First-principles data

CaSi6N8 in Imm2 by r2SCAN meta-GGA -> mean Bader charge on calcium atoms 1.64 e, mean Bader charge on silicon atoms 2.93 e, mean Bader charge on nitrogen atoms -2.40 e
FrCuUSe3 in Cmcm by r2SCAN+rVV10 -> effective mass of electrons along the crystallographic c axis 1.2 m0, a-axis electron effective mass 5.7 m0
C8H12Cl2N2O2 in P-1 by r2SCAN+SOC -> valence-band spin-splitting energy 0.00 meV, valence-band spin-splitting strength α_v 0.00 eV Å, conduction-electron spin splitting 0.00 meV, conduction band spin splitting parameter α_c 0.00 eV Å
C4H8MnN2O6 in C2/c by r2SCAN+U+rVV10 -> hole effective mass along [010] 7.4 m0, hole effective mass at 12° from the normal to the ab plane 48 m0
AuZrTe2 in Amm2 by r2SCAN+rVV10 -> L* value 70, redness (a*) 0.00, b* -2, CIE 1976 a,b chroma 2
La4YMg5 in P4/mmm by r2SCAN meta-GGA -> number of electrons in occupied 5d states per La atom 2.8, E_F-referenced center of mass of the occupied La 5d partial DOS -1.09 eV, number of electrons in occupied 4f states per La atom 0.1, E_F-referenced center of mass of the occupied La 4f partial DOS -0.62 eV, number of electrons in occupied 4d states per Y atom 2.4, E_F-referenced center of mass of the occupied Y 4d partial DOS -1.05 eV
SrSn2S4 in Pnma by HSE06 hybrid DFT -> calculated E_g (direct) 2.23 eV, calculated E_g (with SOC) 2.05 eV, calculated spin-orbit-corrected direct band-gap energy 2.22 eV
La8RuZn2 in C2/m by r2SCAN meta-GGA -> elastic stiffness constant C44 15.6 GPa, elastic stiffness constant C55 11.5 GPa, elastic stiffness constant C66 21.5 GPa, elastic stiffness constant C15 -6.9 GPa, elastic stiffness constant C25 -2.2 GPa, elastic stiffness constant C35 -3.4 GPa
PtAlGe in F-43m by r2SCAN meta-GGA -> elastic stiffness constant C11 171 GPa, elastic stiffness constant C12 123 GPa, elastic stiffness constant C44 37.2 GPa
Ag2MgSiTe4 in I-42m by r2SCAN+rVV10 shifted to the HSE06 gap -> refractive index at 589 nm (E ⊥ c) 3.12, c-axis refractive index at 589 nm 3.46
Ca3NiZn in C2/m by r2SCAN meta-GGA -> Drude plasma frequency 3.35 eV, root-mean-square Fermi velocity 4.29 ×10⁵ m/s, interconnect figure of merit ρλ 20.7 ×10⁻¹⁶ Ω m², lowest plasma frequency ω_p 2.32 eV, highest plasma frequency ω_p in any direction 4.28 eV, resistivity scaling figure of merit ρλ for the best axis 14.0 ×10⁻¹⁶ Ω m²
SrPb2Sb2 in R-3m by r2SCAN+rVV10 -> electric field gradient V_zz at Sb -8.13 ×10²¹ V/m², EFG asymmetry parameter η at the Sb site 0.00, absolute value of the nuclear quadrupole coupling constant of antimony 107 MHz, Sb NQR frequency ν_NQR (highest line) 32.0 MHz